Computed values

| formula | symmetry | method | excess of the least direct gap over the band gap by DD-r2SCANH [eV] |
|---|---|---|---|
| tetragonal Cd$_{2}$SiO$_{4}$ | I$\bar{4}$2m | DD-r2SCANH with spin-orbit coupling | 0.69 |